First-principles data

1. CaBi₅ (space group #164): r²SCAN net magnetic moment μ 0.00 μB/atom
2. Sc₄Ir₇As₆ (space group #229): r²SCAN net magnetic moment μ 0.00 μB/atom
3. VMo₈Fe (space group #160): r²SCAN net magnetic moment μ 0.22 μB/atom
4. Pb₂Ti₃SnW₃O₁₈ (space group #2): r²SCAN net magnetic moment μ 0.00 μB/atom
5. (SF3)(BF4) (space group P3m1): rev-vdW-DF2 net magnetic moment μ 0.00 μB/atom
6. GeSi₃C₄ (space group #31): HSEsol net magnetic moment μ 0.00 μB/atom
7. Na₂SnS₃ (space group #12): r²SCAN net magnetic moment μ 0.00 μB/atom
8. WOsAl (space group I4mm): r²SCAN net magnetic moment μ 0.00 μB/atom
9. Zr₄N₃ (space group #123): GGA-PBEsol net magnetic moment μ 0.00 μB/atom
10. Lu₈Zr₅O₂₂ (space group #38): r²SCAN0 net magnetic moment μ 0.00 μB/atom
11. La2SnS4 (space group I-42d): r²SCAN+rVV10 net magnetic moment μ 0.00 μB/atom
12. BeZnP₄ (space group #20): r²SCANh net magnetic moment μ 0.00 μB/atom
13. orthorhombic inverse perovskite Ca₃GeO (space group #62): r²SCAN net magnetic moment μ 0.00 μB/atom
14. Gd₃Au₅O₁₂ (space group #2): r²SCAN (remark: the magnetic order is undecided) net magnetic moment μ 0.00 μB/atom
15. MgAl2Te4 (space group Amm2): r²SCAN+rVV10 net magnetic moment μ 0.00 μB/atom
16. Li₂CuSi₂ (space group #141): GGA-PBEsol net magnetic moment μ 0.00 μB/atom
17. Li₃AgAu₂Te₃ (space group #12): r²SCAN net magnetic moment μ 0.00 μB/atom
18. Pt₂TiO₆ (space group #58): r²SCAN net magnetic moment μ 0.00 μB/atom
19. Sr₃ZnSi₂O₈ (space group #15): r²SCAN net magnetic moment μ 0.00 μB/atom
20. ErNiZnSi₂ (space group #65): r²SCAN (remark: 4f moments left out) net magnetic moment μ 0.00 μB/atom
21. Ti₂Pt₁₅Sn₃ (space group #166): r²SCAN net magnetic moment μ 0.00 μB/atom
22. MgHf₄TiCo₅Sb₅Te (space group #156): r²SCAN net magnetic moment μ 0.00 μB/atom
23. MgBi₂ (space group #58): r²SCAN+rVV10 net magnetic moment μ 0.00 μB/atom
24. Ge3As2P (space group C2/m): rev-vdW-DF2 net magnetic moment μ 0.00 μB/atom
25. ZnGa₂SiAs₄ (space group #121): r²SCAN net magnetic moment μ 0.00 μB/atom
26. CsPrMgCd₂S₅ (space group #156): r²SCAN (remark: 4f moments left out) net magnetic moment μ 0.00 μB/atom
27. La₁₂Rh₆Bi (space group #204): r²SCAN net magnetic moment μ 0.00 μB/atom
28. SbOF (space group #14): r²SCAN+rVV10 net magnetic moment μ 0.00 μB/atom
29. ZnSnF₆ (space group #225): r²SCAN net magnetic moment μ 0.00 μB/atom
30. C15b Laves phase MgCu₄Sn: r²SCAN net magnetic moment μ 0.00 μB/atom
31. Cd2Sn2AsP3 (space group C2): r²SCAN+rVV10 net magnetic moment μ 0.00 μB/atom
32. WFe₂Zn (space group #225): r²SCAN net magnetic moment μ 0.00 μB/atom